compound, symmetry, method, result
Ti₂CN, P4/mmm, GGA-PBEsol, bulk modulus 284 GPa
TaRhAl₂, P4/mmm, LDA, density of states within about 0.2 eV of the Fermi level 0.515 states/eV per atom; mean Fermi velocity 5.031 10⁵ m/s